First-principles data

low-density amorphous InGaZnO4 (5.24 g/cm³), In atom (bonded to 4 O; to 5 O without the defect; 2.72 Å from the defect) at an O vacancy holding two H (charge +2; as one H on metal and a hydroxyl; the missing O was bonded to 2 In and 2 Zn; nearest metals Zn at 1.9 Å, Zn at 2.0 Å, In at 2.3 Å, In at 2.7 Å and Ga at 3.5 Å)
functional: r2SCAN meta-GGA
remark: such values missed their lab check, which had only other elements; a learned potential made the glass
¹¹⁵In NQCC (C_Q): -107 MHz
electric field gradient asymmetry parameter: 0.89